Calculated properties

We ran r²SCAN+rVV10 on the (110) surface of ZnBeTe2 [I-42d] and found that its γ_surf is 0.5 J/m2.
We ran r2SCAN on a (11-20)-oriented surface of Ga2 Mo1 Ti3 [P-3m1] and found that its γ_surf is 2.2 J/m2.
We ran r2SCAN on a (20-1)-oriented surface of N2 O1 Zr2 [C2/m] and found that its γ_surf is 1.2 J/m2.
We ran r2SCAN on the (110) surface of MnFeB [C2/m] and found that its γ_surf is 2.4 J/m2.